compound, space group, system, functional, result
Ag₃TeO₃F₃, R3, -, DFT (PBEsol), formation energy from the elements -0.89 eV/atom
Hf4ZrN4, I4/m, -0.5% biaxial strain in the (001) plane, r2SCAN meta-GGA, ΔE vs. the undeformed cell 0.935 meV/atom; mean biaxial stress (tension positive) -1.936 GPa
Sc₄Si₃GeO₁₄, R3̄m, -, DFT (PBEsol), optical absorption threshold at 10 per micron 4.693 eV; spectral reflectance at 589 nm 14.28 %; n at 589 nm 2.215; 589 nm extinction coefficient 0.000; n at 193 nm 2.521; 193 nm extinction coefficient 1.158
CuNiAl, P3m1, -, DFT (PBEsol), lowest optical phonon frequency at Γ (imaginary shown as negative) 72.34 cm^-1